First-principles data

Q: What does r²SCAN give for an O atom (bonded to 2 In and 2 Zn; 3.61 Å from the defect) at an O vacancy holding two H (charge +2; as one H on metal and a hydroxyl; the missing O was bonded to 2 In, 1 Ga and 1 Zn; nearest metals Zn at 2.0 Å, Ga at 2.1 Å, In at 2.6 Å, In at 2.7 Å and Ga at 3.3 Å) in amorphous InGaZnO4 of low density (4.75 g/cm³) (remark: such values missed their lab check; a learned potential made the glass)?
A: The ¹⁷O quadrupolar coupling constant C_Q is 1.96 MHz and the asymmetry parameter of the nuclear quadrupole interaction is 0.67.

Q: What does HSE06 on r²SCAN geometries give for an O atom (bonded to 1 In, 2 Ga and 1 Zn at 1.96 to 2.17 Å) in amorphous In-Ga-Zn oxide (In:Ga:Zn = 1:2:1) (defect-free, quenched sample 1) (remark: such values missed their lab check; a learned potential made the glass)?
A: The ¹⁷O quadrupolar coupling constant C_Q is 1.76 MHz.

Task: estimate the LAK on r²SCAN geometries result for an O atom (neighbours Ga at 1.85 Å (which has 4 O), Ga at 1.86 Å (4 O), In at 2.13 Å (5 O); 3.92 Å from the defect) at an O vacancy (charge 0; the missing O was bonded to 1 In and 3 Ga; nearest metals In at 1.8 Å, Ga at 2.0 Å, Ga at 2.3 Å, Ga at 2.3 Å and Zn at 3.5 Å) in amorphous In-Ga-Zn-O (In:Ga:Zn = 2:3:1) (remark: such values missed their lab check; a learned potential made the glass).
Answer: ¹⁷O quadrupolar coupling constant C_Q 5.21 MHz and asymmetry parameter of the nuclear quadrupole interaction 0.42

Task: estimate the HSE06 on r²SCAN geometries result for an O atom (bonded to 4 In; 3.63 Å from the defect) at an O vacancy holding two H (charge +2; as one H on metal and a hydroxyl; the missing O was bonded to 4 In; nearest metals In at 2.0 Å, In at 2.3 Å, In at 2.4 Å, In at 3.0 Å and In at 3.7 Å) in In$_{2}$O$_{3}$ (amorphous) (remark: such values missed their lab check; a learned potential made the glass).
Answer: ¹⁷O quadrupolar coupling constant C_Q 1.71 MHz

Q: What does r²SCAN give for an O atom (bonded to 2 In and 1 Ga; 3.68 Å from the defect) at interstitial H (charge +1; as a hydroxyl; nearest metals Ga at 2.4 Å, Ga at 2.6 Å, In at 2.6 Å, Ga at 2.8 Å and Ga at 2.9 Å) in amorphous In-Ga-Zn oxide (In:Ga:Zn = 1:4:1) (remark: such values missed their lab check; a learned potential made the glass; includes a lasting rearrangement of the glass)?
A: The ¹⁷O quadrupolar coupling constant C_Q is 4.95 MHz and the asymmetry parameter of the nuclear quadrupole interaction is 0.58.

Q: What does r²SCAN give for an O atom (bonded to 2 In and 1 Ga; 2.58 Å from the defect) at an O vacancy holding two H (charge +2; as one H on metal and a hydroxyl; the missing O was bonded to 2 In and 2 Ga; nearest metals Ga at 2.0 Å, In at 2.2 Å, Ga at 2.2 Å, In at 2.7 Å and Ga at 3.4 Å) in amorphous In-Ga-O with In:Ga = 3:1 (remark: such values missed their lab check; a learned potential made the glass)?
A: The ¹⁷O quadrupolar coupling constant C_Q is 5.30 MHz and the asymmetry parameter of the nuclear quadrupole interaction is 0.10.

Q: What does HSE06 on r²SCAN geometries give for an O atom (bonded to 4 In; 3.84 Å from the defect) at interstitial H (charge +1; as a hydroxyl; nearest metals In at 2.6 Å, In at 2.6 Å, Ga at 2.7 Å, In at 3.1 Å and Zn at 3.2 Å) in amorphous In-Ga-Zn-O (In:Ga:Zn = 10:1:1) (remark: such values missed their lab check; a learned potential made the glass)?
A: The ¹⁷O quadrupolar coupling constant C_Q is 1.44 MHz.

Q: What does LAK on r²SCAN geometries give for an O atom (bonded to 1 In and 2 Ga; 3.10 Å from the defect) at interstitial H (charge +1; as a hydroxyl; nearest metals Ga at 2.4 Å, In at 2.5 Å, Ga at 2.6 Å, In at 2.7 Å and Ga at 2.8 Å) in amorphous In-Ga-O with In:Ga = 1:2 (remark: such values missed their lab check; a learned potential made the glass)?
A: The ¹⁷O quadrupolar coupling constant C_Q is 4.86 MHz.

Q: What does r²SCAN give for an O atom (bonded to 1 In and 2 Ga at 1.84 to 2.19 Å) in amorphous In-Ga-Zn-O (In:Ga:Zn = 1:3:2) (no defects, quench #5) (remark: such values missed their lab check; a learned potential made the glass)?
A: The ¹⁷O quadrupolar coupling constant C_Q is 4.34 MHz and the asymmetry parameter of the nuclear quadrupole interaction is 0.82.

Task: estimate the LAK on r²SCAN geometries result for an O atom (bonded to 1 In, 2 Ga and 1 Zn; to 1 In and 2 Ga without the defect; 3.68 Å from the defect) at interstitial H (charge -1; as a hydroxyl; nearest metals Ga at 2.4 Å, Zn at 2.6 Å, Zn at 2.8 Å, In at 2.9 Å and Ga at 3.0 Å) in amorphous In-Ga-Zn-O (In:Ga:Zn = 4:2:3) (remark: such values missed their lab check; a learned potential made the glass; metals trap two of the electrons, and in HSE06 such forms are almost never as stable as charge +1).
Answer: ¹⁷O quadrupolar coupling constant C_Q 2.40 MHz

Task: estimate the LAK on r²SCAN geometries result for an O atom (bonded to 2 In and 1 Zn; 2.84 Å from the defect) at an O vacancy (charge +2; the missing O was bonded to 2 In and 2 Zn; nearest metals In at 2.0 Å, Zn at 2.3 Å, Zn at 2.3 Å, In at 3.0 Å and Zn at 3.4 Å) in amorphous In-Ga-Zn-O (In:Ga:Zn = 3:1:1) (remark: such values missed their lab check; a learned potential made the glass; includes a lasting rearrangement of the glass).
Answer: ¹⁷O quadrupolar coupling constant C_Q 3.85 MHz

Task: estimate the HSE06 on r²SCAN geometries result for an O atom (bonded to 3 In and 1 Zn; 3.82 Å from the defect) at an O vacancy holding one H (charge +1; as H on metal; the missing O was bonded to 2 In and 2 Zn; nearest metals In at 2.1 Å, Zn at 2.2 Å, Zn at 2.6 Å, In at 2.6 Å and Zn at 3.3 Å) in amorphous In-Zn-O with In:Zn = 2:1 (remark: such values missed their lab check; a learned potential made the glass).
Answer: ¹⁷O quadrupolar coupling constant C_Q 3.19 MHz

Q: What does r²SCAN give for an O atom (bonded to 3 In and 1 Ga at 1.82 to 2.38 Å) in amorphous In-Ga-O with In:Ga = 2:1 (no defects, quench #2) (remark: such values missed their lab check; a learned potential made the glass; the sign means little, as η is near 1)?
A: The ¹⁷O quadrupolar coupling constant C_Q is 2.89 MHz and the asymmetry parameter of the nuclear quadrupole interaction is 0.99.

Q: What does LAK on r²SCAN geometries give for an O atom (bonded to 2 Ga and 1 Zn at 1.85 to 2.12 Å) in amorphous Ga-Zn-O with Ga:Zn = 5:1 (no defects, quench #1) (remark: such values missed their lab check; a learned potential made the glass)?
A: The ¹⁷O quadrupolar coupling constant C_Q is 5.43 MHz.

Task: estimate the HSE06 on r²SCAN geometries result for an O atom (bonded to 1 Ga and 3 Zn; 3.12 Å from the defect) at an O vacancy (charge +2; the missing O was bonded to 2 Ga and 2 Zn; nearest metals Zn at 1.6 Å, Zn at 2.1 Å, Ga at 2.4 Å, Ga at 2.9 Å and Zn at 3.1 Å) in amorphous Ga-Zn-O with Ga:Zn = 1:2 (remark: such values missed their lab check; a learned potential made the glass; includes a lasting rearrangement of the glass).
Answer: ¹⁷O quadrupolar coupling constant C_Q -2.92 MHz

Task: estimate the HSE06 on r²SCAN geometries result for an O atom (bonded to 2 In and 1 Zn; 3.80 Å from the defect) at an O vacancy holding two H (charge +2; as one H on metal and a hydroxyl; the missing O was bonded to 2 In and 1 Zn; nearest metals In at 1.9 Å, Zn at 2.3 Å, In at 2.6 Å, Ga at 2.9 Å and Ga at 3.3 Å) in amorphous In-Ga-Zn-O (In:Ga:Zn = 3:2:1) (remark: such values missed their lab check; a learned potential made the glass).
Answer: ¹⁷O quadrupolar coupling constant C_Q 6.49 MHz

Task: estimate the LAK on r²SCAN geometries result for an O atom (bonded to 2 Ga and 1 Zn; 2.67 Å from the defect) at interstitial H (charge -1; as a hydroxyl; nearest metals Ga at 2.5 Å, Ga at 2.5 Å, Zn at 2.6 Å, Zn at 2.7 Å and Ga at 3.1 Å) in amorphous Ga-Zn oxide (Ga:Zn = 2:1) (remark: such values missed their lab check; a learned potential made the glass; metals trap two of the electrons, and in HSE06 such forms are almost never as stable as charge +1; includes a lasting rearrangement of the glass).
Answer: ¹⁷O quadrupolar coupling constant C_Q 4.92 MHz

Task: estimate the r²SCAN result for an O atom (bonded to 2 In and 1 Ga; 2.92 Å from the defect) at an O vacancy holding one H (charge -1; as H on metal; the missing O was bonded to 3 In; nearest metals In at 1.7 Å, In at 1.9 Å, In at 2.4 Å, Ga at 3.4 Å and In at 3.4 Å) in amorphous In-Ga-O with In:Ga = 1:1 (remark: such values missed their lab check; a learned potential made the glass; metals trap two of the electrons, and in HSE06 such forms are almost never as stable as charge +1; the sign means little, as η is near 1).
Answer: ¹⁷O quadrupolar coupling constant C_Q -5.17 MHz and asymmetry parameter of the nuclear quadrupole interaction 0.99

Q: What does r²SCAN give for an O atom (bonded to 2 Ga and 1 Zn at 1.81 to 1.99 Å) in amorphous Ga-Zn oxide (Ga:Zn = 1:1) (defect-free, quenched sample 2) (remark: such values missed their lab check; a learned potential made the glass)?
A: The ¹⁷O quadrupolar coupling constant C_Q is 6.07 MHz and the asymmetry parameter of the nuclear quadrupole interaction is 0.35.

Q: What does r²SCAN give for an O atom (bonded to 2 In and 1 Zn; 2.49 Å from the defect) at an O vacancy (charge +2; the missing O was bonded to 2 In and 2 Zn; nearest metals In at 2.2 Å, Zn at 2.3 Å, Zn at 2.4 Å, In at 2.6 Å and Zn at 3.4 Å) in amorphous In-Zn oxide (In:Zn = 1:2) (remark: such values missed their lab check; a learned potential made the glass; includes a lasting rearrangement of the glass)?
A: The ¹⁷O quadrupolar coupling constant C_Q is 5.97 MHz and the asymmetry parameter of the nuclear quadrupole interaction is 0.46.

Q: What does HSE06 on r²SCAN geometries give for an O atom (bonded to 1 In, 1 Ga and 1 Zn; to 1 In and 2 Ga without the defect; 3.33 Å from the defect) at interstitial H (charge -1; as a hydroxyl; nearest metals Zn at 2.5 Å, In at 2.7 Å, Zn at 2.7 Å, In at 3.0 Å and Ga at 3.1 Å) in amorphous In-Ga-Zn-O (In:Ga:Zn = 2:2:1) (remark: such values missed their lab check; a learned potential made the glass; metals trap two of the electrons, and in HSE06 such forms are almost never as stable as charge +1)?
A: The ¹⁷O quadrupolar coupling constant C_Q is -3.34 MHz.

Task: estimate the r²SCAN result for an O atom (bonded to 2 In and 2 Zn; 3.76 Å from the defect) at interstitial H (charge +1; as a hydroxyl; nearest metals In at 2.6 Å, In at 2.7 Å, In at 2.7 Å, Zn at 2.9 Å and Ga at 3.0 Å) in amorphous In-Ga-Zn-O (In:Ga:Zn = 3:1:2) (remark: such values missed their lab check; a learned potential made the glass; the structure isn't a minimum in HSE06).
Answer: ¹⁷O quadrupolar coupling constant C_Q 2.43 MHz and asymmetry parameter of the nuclear quadrupole interaction 0.57

Q: What does HSE06 on r²SCAN geometries give for an O atom (bonded to 3 Ga; 3.34 Å from the defect) at interstitial H (charge +1; as a hydroxyl; nearest metals Zn at 2.4 Å, Ga at 2.4 Å, Ga at 2.5 Å, Ga at 2.5 Å and Zn at 2.6 Å) in amorphous In-Ga-Zn-O (In:Ga:Zn = 1:3:6) (remark: such values missed their lab check; a learned potential made the glass; includes a lasting rearrangement of the glass)?
A: The ¹⁷O quadrupolar coupling constant C_Q is 6.22 MHz.

Q: What does r²SCAN give for an O atom (bonded to 4 In; 2.84 Å from the defect) at interstitial H (charge +1; as a hydroxyl; nearest metals Zn at 2.6 Å, In at 2.7 Å, Zn at 2.8 Å, In at 2.9 Å and In at 3.2 Å) in amorphous In-Zn oxide (In:Zn = 5:1) (remark: such values missed their lab check; a learned potential made the glass)?
A: The ¹⁷O quadrupolar coupling constant C_Q is -2.22 MHz and the asymmetry parameter of the nuclear quadrupole interaction is 0.51.